Computed values

According to PBE0-D3(BJ)//ωB97X-D3(BJ), the gas-phase ion-pair formation e⁻ + CClBr3 → CClBr2⁺ + Br⁻ + e⁻ (remark: not checked against measurements) has an E_th (thermochemical, 0 K) of 6.79 eV.
According to ωB97X-D3(BJ), the first-order saddle point on the gas-phase reaction path from HfCl4 + Si(OH)(CH3)(OSiH3)2 to Hf(OSi(CH3)(OSiH3)2)Cl3 + HCl (singlet path; second reactant: a molecular model of a silanol beside a methyl; surface modeled: a low-k organosilicate) (remark: another of the model's groups binds in the highest saddle, which may lie too low) has a distance between the H and Cl atoms of the bond being made of 1.41 angstrom and a BO_Mayer(H–Cl) of the forming bond of 0.69.
According to GGA-PBEsol, Heusler CuRh2Sn [Fm-3m] (r2SCAN structure) has a ρ₀λ product (constant mean free path approximation) of 13.6 ×10⁻¹⁶ Ω m².
According to scalar-relativistic r2SCAN, an isolated neutral Br–Ir atom pair (lowest electronic state found) has an excitation energy from the lowest to the next electron configuration found at 0.35 Å of 0.36 eV, an excitation energy from the lowest to the next electron configuration found at 1 Å of 0.43 eV, an excitation energy from the lowest to the next electron configuration found at 1.1 Å of 0.92 eV, an excitation energy from the lowest to the next electron configuration found at 1.2 Å of 0.93 eV, an excitation energy from the lowest to the next electron configuration found at 1.3 Å of 0.94 eV and an excitation energy from the lowest to the next electron configuration found at 1.4 Å of 0.97 eV.
At the ωB97M-V//PBE0-D3(BJ) level, the gas-phase reaction Y(iBu)3 → YH(iBu)2 + Me2C=CH2 (remark: not checked against measurements; the saddle lies below the separated products) shows an enthalpy of activation, ΔH‡, at T = 298 K for one step of 60.6 kJ/mol, a one-step activation free energy at 298 K and 1 bar of 60 kJ/mol, a one-step activation free energy at 500 K and 1 bar of 61 kJ/mol and a one-step activation free energy at 700 K and 1 bar of 61 kJ/mol.
According to r2SCAN+rVV10, wurtzite AlN with Sc on 33.3% of the cation sites (stress-free, one quasi-random Al32Sc16N48 cell) has an average Bader charge of Al of 2.49 e, an average Bader charge of Sc of 1.88 e and an average Bader charge of N of -2.29 e.
At the r²SCAN level, the mixed threading dislocation in InN [P63mc] (Burgers vector 1/3⟨11-23⟩, line along [0001], glide plane (1-100), lowest core structure found, dipole array with cores 19 Å apart) (remark: not checked against measurements; the cell has little or no gap, so it may not be converged; the lowest core is split in two, so its energy depends on the cell) shows a dislocation core energy at core radius r_c = b, average of two inequivalent cores of 1.503 eV/Å and an E/L (core + elastic), average over two unlike cores of 2.464 eV/Å.
At the r2SCAN ΔSCF on r2SCAN+rVV10 geometries level, a surface Mo atom (bonded to H and 10 Mo; level with the adsorbate-free surface's top heavy atom; one of 2 alike) beside the adsorbed product of the step SiH3(NiPr2) → SiH3* + NiPr2* on pristine Mo(110) (coverage 0.89 per nm²) (remark: its lab check passed, but had no case like this; the product may have lower forms) shows a binding energy of the Mo 3d5/2 photoemission line (zero at the Fermi level, calibrated using one measured line) of 227.58 eV, a Mo 3d5/2 binding energy shift relative to the substrate peak of -0.31 eV, an initial-state part of BE(Mo 3d5/2) − BE(substrate Mo 3d5/2) of -0.19 eV and a final-state relaxation term in BE(Mo 3d5/2) − BE(substrate Mo 3d5/2) of -0.12 eV.
At the PBE0-D3(BJ)//ωB97X-D3(BJ) level, the dissociative attachment process e + InCl2(AsH3) → Cl + InCl(AsH3)⁻ in the gas phase (remark: not checked against measurements) shows an E_th (thermochemical, 0 K) of 1.63 eV.
At the r2SCAN+rVV10 with PBEsol's Born charges and ε∞ level, rutile TiO2 with 2 Al for Ti and 1 O vacancy in 8 formula units (lowest arrangement found, (101) film clamped to the lattice of MoO2, space group P1, the ideal rutile cell's axes, single domain at 0 K and fixed strain) (remark: this method missed its lab check; the cell is polar, so this may be a frozen ferroelectric's response; undoped rutile TiO2 comes out much too soft) shows a lowest principal static dielectric constant of 17.2, an intermediate principal static dielectric constant of 45.2 and a maximum principal static relative permittivity of 119.
At the r²SCAN level, an In atom (bonded to 6 O; 3.54 Å from the defect) at interstitial H (charge -1; as a hydroxyl; nearest metals In at 2.6 Å, In at 2.6 Å, In at 2.7 Å, Ga at 2.8 Å and Ga at 2.9 Å) in amorphous In-Ga oxide (In:Ga = 3:1) (remark: such values missed their lab check, which had only other elements; a learned potential made the glass; it may ionize in a larger cell; metals trap two of the electrons, and in HSE06 such forms are almost never as stable as charge +1) shows a ¹¹⁵In quadrupolar coupling constant C_Q of -110 MHz and a η (EFG) of 0.36.
According to HSE06 (partly with r2SCAN force constants) + T-matrix and Boltzmann transport, the point defect Be(Hf) in monoclinic HfO2 (charge -2, Be relaxed off the site, like an interstitial beside a vacancy, no free-carrier scattering, 1e20 defects/cm³, axes a < b < c) (remark: the same calculation in r2SCAN missed its lab check on dopants that give free carriers; the defect's scattering is probably a little low; the host's anharmonic force constants fit less well than usual) has a κ_L along a at 300 K of 10.1 W/m·K, a b-axis lattice thermal conductivity κ_lat at 300 K of 10.7 W/m·K and a κ_ph (⊥ ab, T = 300 K) of 8.86 W/m·K.
At the DD-RSH-CAM level, the point defect Cl(Se) in 2H-MoSe2 shows a nearest-neighbour distance d_NN of Cl (neighbour: Mo), charge 0 of 2.46 angstrom, an off-center displacement of Cl (charge state 0) of 0.07 angstrom, a nearest-neighbour distance d_NN of Cl (neighbour: Mo), charge -1 of 2.53 angstrom and an off-center displacement of Cl (charge state -1) of 0.04 angstrom.
According to r²SCAN, F at an interstitial site in low-density amorphous InGaZnO4, ρ = 4.75 g cm⁻³ (charge -1, as a fluoride ion, with F bonded to Zn at 1.96 Å, Zn at 2.15 Å, Zn at 2.27 Å) (remark: a learned potential made the glass) has a highest harmonic frequency from a partial Hessian of the defect atoms only of 360 cm⁻¹ and a net atomic charge of that F from Bader analysis of -0.79 e.
According to transition-state theory on ωB97M-V//r2SCAN+rVV10, the reaction [C2H3O2]* + Ru(EtCp)(dmpd) → dmpd* + [C2H3O2]Ru(EtCp) (Ru(EtCp)(dmpd) = (2,4-dimethylpentadienyl)(ethylcyclopentadienyl)ruthenium) at a full inhibitor layer of acetic acid (bound by AcOH + OH* → C2H3O2* + H2O; 0.7 per nm²) on methylated a-SiO2 (SiOCH model) with 2.8 Si-CH3 and 1.4 OH per nm² (1.45 nm² cell, gas at 10 Pa) (remark: not checked against measurements; a higher saddle may lie on the way; from a constrained structure, not a true saddle; one patch of a glass that a learned potential made; the slab may have a lower form; with estimated vibrations) has a log10(r_net / s⁻¹) per site at 150 °C, competing reactions neglected of -41.6, a log10(r_net / s⁻¹) per site at 250 °C, competing reactions neglected of -34.1 and a log10(r_net / s⁻¹) per site at 350 °C, competing reactions neglected of -28.9.
According to r2SCAN+rVV10//rev-vdW-DF2, SiClI2* dissociation to SiI2* + Cl* over the hexagonal MoSi2(10-11) surface with Si termination (remark: the same calculation in rev-vdW-DF2 missed its lab check; the surface itself rearranges) has an E_TS − E_IS, with the adsorbed reactant as initial state of 0.62 eV.
At the HSE level, the point defect V(O) in OZn (charge +1, spin 1/2, about C3v symmetry, nucleus: Zn with 3 O at 1.93 to 1.94 Å, with the most spin, mean of 3 alike) (remark: this charge is never the stable one) shows a ⁶⁷Zn quadrupolar coupling constant C_Q of 44.0 MHz, a quadrupole asymmetry parameter of 0.06, a net spin within the atom's Voronoi cell of 0.162 electrons, a PAW-sphere s spin population of the atom of 0.016 electrons, an atomic p spin population ρ_p (PAW sphere) of 0.025 electrons and an integrated d spin density inside the atomic PAW sphere of 0.007 electrons.
According to r²SCAN, the (111) facet of CdTe [F-43m] (18.9 Å slab, relaxed in the 1×1 cell, cut between atomic planes 2.84 Å apart, with Cd outermost on one side and Te on the other, on the side cut with Cd outermost, for the Cd atom 0.73 Å below the outermost atom) (remark: may depend on the slab's thickness) has a z − z_bulk (z along the outward surface normal) of -1.45 angstrom, a lateral displacement relative to the bulk-terminated position of 0.10 angstrom, a Bader charge of 0.50 e and a minimum Cd-Te distance of 2.775 angstrom.
At the LAK on r2SCAN geometries level, an O atom (bonded to 3 In and 1 Ga; 3.12 Å from the defect) at interstitial H (charge -1; as a hydroxyl; nearest metals In at 2.3 Å, Zn at 2.4 Å, In at 2.5 Å, Zn at 2.5 Å and In at 2.7 Å) in amorphous In-Ga-Zn oxide (In:Ga:Zn = 4:1:1) (remark: such values missed their lab check; a learned potential made the glass; it may ionize in a larger cell; metals trap two of the electrons, and in HSE06 such forms are almost never as stable as charge +1) shows a C_Q (e²qQ/h) of ¹⁷O of -3.24 MHz.
At the PBE0-D3(BJ) level, the gas-phase reaction ZnHI → ZnH + I shows a bond dissociation enthalpy (BDE) at 298 K of 328.3 kJ/mol and a reaction entropy at 298 K and 1 bar of 120 J/(mol K).
At the r2SCAN+rVV10 level, the tetragonal polymorph of HfO2 (P42/nmc) with cerium replacing 6.25% of the host cations (stress-free, one quasi-random Hf30Ce2O64 cell) shows a cell volume normalised by the number of cation sites of 33.38 Å³.
According to B2GP-PLYP-D3(BJ)//ωB97X-D3(BJ), the gas-phase electron-impact dissociative ionization Co(CO)2(NO)(PH3) + e⁻ → PH3⁺ + Co(CO)2(NO) + 2e⁻ (remark: not checked against measurements) has an E_th (thermochemical, 0 K) of 11.15 eV.
At the RPBE level, pseudomorphic Pd on Cu(111) (remark: the same calculation in r2SCAN+rVV10 missed its lab check on wetting; this method wrongly makes the bulk metal magnetic) shows a differential formation energy per atom of monolayer 1, unstrained bulk metal reference (wetting if negative) of -0.10 eV, a film growth energy per atom for monolayer 2, referenced to the relaxed bulk metal of 0.30 eV, a film growth energy per atom for monolayer 3, referenced to the relaxed bulk metal of 0.18 eV and a formation energy of the first monolayer per unit area, from the bulk metal and the bare substrate of -0.27 J m⁻².
At the ωB97M-V//ωB97X-D3(BJ) level, the gas-phase dissociation CF3C≡CH⁻ → CF3 + C2H⁻ (parent molecule: 3,3,3-trifluoropropyne) (remark: not checked against measurements; the ion is at best metastable) shows a dissociation energy at 0 K of 2.24 eV.
At the r²SCAN level, interstitial N at the coincidence interface of B20 CoSi(001) with N-terminated TiN(111) (one solute atom per 1.15 nm², matched at 6:15 surface cells, rotated by 0°, TiN strained by 1.5% and -2.4%) (remark: not checked against measurements; an idealized interface, with no sites tried inside the TiN; may not be fully relaxed; the host has moments that may be an artifact; the interface was relaxed in a higher electronic state) shows an interstitial segregation energy from bulk CoSi at the lowest-energy segregation site (negative if exothermic) of -3.18 eV.
According to PBE0-D3(BJ)//ωB97X-D3(BJ), loss of a neutral Au atom on electron ionization of gaseous Au(CO) to leave CO⁺ and 2 free electrons (remark: not checked against measurements) has an E_th (thermochemical, 0 K) of 14.73 eV.
According to DD-RSH-CAM, the point defect B(O) in ordered Hf0.5Zr0.5O2 [Cmmm] (on the 4j site with 2 Hf + 1 Zr neighbours at a mean 2.10 Å) has a nearest-neighbour distance d_NN of B (neighbour: Zr), charge -3 of 2.14 angstrom and an off-center displacement of B (charge state -3) of 0.72 angstrom.
At the harmonic transition-state theory on rev-vdW-DF2 level, the reaction CH3N(CH3)CH2C(CH3)O* → CH3N(CH3)CHC(CH3)O* + H* on Ni-terminated δ-Ni2Si(100) (axes b < a < c) (remark: this method missed its lab check on barriers) shows a log10 of the rate constant of the forward reaction in s⁻¹ at 200 °C of 6.7, a log10 of the rate constant of the forward reaction in s⁻¹ at 300 °C of 8.0, a log10 of the rate constant of the forward reaction in s⁻¹ at 400 °C of 8.9, a base-10 logarithm of the per-site reverse rate constant in s⁻¹ at 300 °C and unit coverages of 6.8 and a log10 of the reaction probability per gas-surface collision at 300 °C of 0.0.
According to LAK on r2SCAN geometries, an In atom (bonded to 5 O and 1 H; to 5 O without the defect; 2.08 Å from the defect) at an O vacancy holding one H (charge +1; as H on metal; the missing O was bonded to 3 In and 1 Zn; nearest metals Zn at 1.8 Å, In at 2.1 Å, In at 2.3 Å, In at 2.6 Å and In at 3.4 Å) in amorphous In-Zn-O with In:Zn = 2:1 (remark: such values missed their lab check, which had only other elements; a learned potential made the glass) has a ¹¹⁵In quadrupolar coupling constant C_Q of 197 MHz.
At the LDA level, anatase-type TiO2 with Si occupying 1 of the Ti sites in 8 formula units ((001) film at +2% biaxial strain, space group P-42m, the ideal anatase cell's axes a ≤ b, single domain at 0 K and fixed strain) (remark: the same calculation in r2SCAN+rVV10 missed its lab check) shows an out-of-plane ε_r between E = −1 and +1 MV/cm of 23.0, a change in out-of-plane polarization from 0 to 1 MV/cm of 1.95 μC/cm2 and a stored energy density at an out-of-plane field of 1 MV/cm of 0.97 J/cm³.
According to HSE, interstitial N in β-Si3N4 [P63/m] (charge 0, spin 1/2, about Cs symmetry, nucleus: N with 3 Si at 1.71 to 1.74 Å, 2.73 Å from the atom with the most spin, mean of 2 alike) has a ¹⁴N isotropic hyperfine coupling constant of 5.20 MHz, an axial part b of the ¹⁴N hyperfine interaction (A∥ = a_iso + 2b) of 0.76 MHz, a ¹⁴N quadrupole coupling constant e²qQ/h of -2.17 MHz, a quadrupole asymmetry parameter of 0.28, a net spin within the atom's Voronoi cell of 0.013 electrons and a PAW-sphere s spin population of the atom of 0.002 electrons.
According to harmonic transition-state theory on optB88-vdW//rev-vdW-DF2, CH3CH2CH3* -> CH3CH2CH2* + H* on RhSi(011) with the MnP structure, Si-terminated, in the b < a < c setting (remark: the same calculation in rev-vdW-DF2 missed its lab check on barriers) has a log10 of the rate constant of the forward reaction in s⁻¹ at 200 °C of -0.4, a log10 of the rate constant of the forward reaction in s⁻¹ at 300 °C of 1.7, a log10 of the rate constant of the forward reaction in s⁻¹ at 400 °C of 3.2, a base-10 logarithm of the per-site reverse rate constant in s⁻¹ at 300 °C and unit coverages of 0.0 and a log10 of the reaction probability per gas-surface collision at 300 °C of -9.7.